Compound; Case; Functional; Remark; Result
clean 2×1-reconstructed Si(001) surface with one C impurity just beneath the reaction site; reaction AsH3(g) → AsH2* + H* (dissociative adsorption) at the two atoms of one dimer (bare Si and bare Si), 2.36 nm² cell; transition-state theory on rev-vdW-DF2//r2SCAN+rVV10; r2SCAN+rVV10 missed its lab check on barriers; "log10 of the rate constant of crossing the barrier in s⁻¹ (from the adsorbed state, 800 °C) 10.6; log10 of the rate constant of crossing the barrier in s⁻¹ (from the adsorbed state, 1000 °C) 10.9"
wurtzite AlN with 4.17% Ca and 4.17% Ti on the cation sublattice; stress-free, one quasi-random Al44Ca2Ti2N48 cell; HSE06 hybrid DFT; not checked against measurements; "lattice constant a 3.142 Å; lattice constant c 4.994 Å"
gaseous NFBr; name: bromofluoronitrogen; B2GP-PLYP-D3(BJ)//ωB97X-D3(BJ); not checked against measurements; "vertical ionization energy 10.55 eV; adiabatic ionization energy 10.37 eV; vertical electron affinity 1.27 eV; adiabatic electron affinity (the anion is in loosely held pieces) 1.99 eV; anion vertical detachment energy (the anion is in loosely held pieces) 3.25 eV"
NH adlayer on the Si-terminated CoSi2(111) surface; 1.12 nm² cell; rev-vdW-DF2; "the surface itself rearranges; lies above a mixture of thinner and denser layers in rev-vdW-DF2"; "work function (5.4 per nm²) 3.88 eV; mean Bader charge per adsorbate (5.4 per nm²) -1.29 e; work function (8.1 per nm²) 3.61 eV; mean Bader charge per adsorbate (8.1 per nm²) -1.32 e; work function (14.3 per nm²) 3.84 eV; mean Bader charge per adsorbate (14.3 per nm²) -1.38 e"